compound, symmetry, case, functional, remark, surface energy [J/m2]
Y5CaSe6(010), C2/m, 12.1 Å thick film, BEEF-vdW, doubtful: it includes the strain energy of another functional's geometry, 0.92
Bi3PtBa(010), Pmn21, 19.6 Å thick film, DFT (PBEsol), -, 0.35
Pd2CuIn4, R-3m, "(10-11) surface, 10.9 Å film", SevenNet-l3i5 (machine-learned potential), -, 0.61
Mn, P63/mmc, "(0001) surface, 5.9 Å film", WC, doubtful: it includes the strain energy of another functional's geometry, 3.15
In4Hf3(100), P4/mbm, 15.2 Å thick film, DFT (PBEsol), -, 1.47
WTiC2, P31m, "(10-10) surface, 14.8 Å film", MACE-MPA-0 (machine-learned potential), -, 1.59
Ni2Co3Fe(11-20), P3m1, 3.7 Å thick film, DFT (PBEsol), -, 2.79
SnNi(11-20), P63/mmc, 13.7 Å thick film, DFT (PBEsol), -, 1.44